r²SCAN+rVV10 run on the 180° domain wall on (100) in polar orthorhombic (Pca21) Hf0.5Zr0.5O2, with the tetragonal pattern kept and the polar layers in register, cations ordered in planes that alternate along c finished: average bond length of Hf in the domain interior = 2.144 angstrom, average bond length of Zr in the domain interior = 2.160 angstrom, mean Hf bond length at the domain wall = 2.138 angstrom, mean Zr bond length at the domain wall = 2.156 angstrom, mean hafnium bond length at the transition state of the moving domain wall = 2.170 angstrom, mean zirconium bond length at the transition state of the moving domain wall = 2.145 angstrom